First-principles data

[r²SCAN+rVV10] α-cristobalite SiO2(101) with 4.9 single Si-OH groups per nm², reaction O-SiMe3* + WF6 → O-WF5* + SiMe3F (inhibitor's displacement; following O-H* + SiMe3(NMe2) → O-SiMe3* + HNMe2; the grafted Si is bonded to one O of the surface), 1.63 nm² cell (remark: not checked against measurements; a higher saddle may lie on the way): activation barrier (from the adsorbed state) = 1.63 eV, transition-state energy (relative to the separated reactants) = 1.20 eV, reverse barrier (from the adsorbed products) = 2.00 eV, overall barrier (largest rise from any state to a later one, desorption included) = 1.63 eV
[r²SCAN+rVV10] amorphous Si3N4 with 4.3×10¹⁴ cm⁻² NH2 and 4.3×10¹⁴ cm⁻² NH, reaction N-H* + Ru(EtCp)(dmpd) → N-Ru(dmpd)* + EtCpH (Ru(EtCp)(dmpd) = (2,4-dimethylpentadienyl)(ethylcyclopentadienyl)ruthenium) at a full inhibitor layer of acetylacetone (enol) (bound by Hacac + NH2* → C5H7O2* + NH3; 3.4 per nm²), less one molecule per cell,, 1.16 nm² cell (remark: not checked against measurements; a spectator ligand has slipped on or left its metal; crowded by its periodic images; its edge-sharing tetrahedra may be unusually reactive; one patch of a glass that a learned potential made; the slab has a lower form): activation barrier (from the adsorbed state) = 3.56 eV
[r²SCAN+rVV10] Si(001)-(2×1):Cl surface, apart from the reacting sites, reaction SbCl3(g) → SbCl2* + Cl* (dissociative adsorption) at the two atoms of one dimer (bare Si and bare Si), 2.36 nm² cell (remark: this method missed its lab check on barriers; no saddle was found; the barrier from the intact adsorbed state is unknown): activation barrier (from the start of the path) = 0.00 eV
[rev-vdW-DF2//r²SCAN+rVV10] Si0.5Ge0.5(100)-(2×1) slab with every dimer atom bonded to a single H, etch step (*Ge)2SiF2 + HF(g) + H2O(g) → (*Ge)SiF3 + *GeH + H2O(g) (HF breaking the Si-Ge back bond, with H2O as the proton's relay; once the site has reacted with 1 HF), at a site where one Si atom starts bonded to F at 1.60, F at 1.60, Ge at 2.37, Ge at 2.37 Å, 1.22 nm² cell (remark: r2SCAN+rVV10 missed its lab check on barriers; a higher saddle may lie on the way; one random arrangement of the alloy; the saddle covers only a later part of the step): activation barrier (from the adsorbed state) = 1.00 eV, transition-state energy (relative to the separated reactants) = 0.25 eV